Simulation summary

2-atom nickel cluster on the bare (110) surface of rutile TiO2, lowest flat-lying form
functional: r2SCAN+rVV10
remark: depends on the slab's thickness
closest Ni···Ni contact within the cluster: 2.39 Å
min. distance to a surface oxygen atom: 1.98 Å
Bader charge transfer from the cluster to the support (positive when the cluster loses electrons): 0.69 e
cluster net spin magnetic moment from Hirshfeld analysis: 2.2 μB
energy to detach the cluster from the support with its shape held frozen (positive if bound): 4.09 eV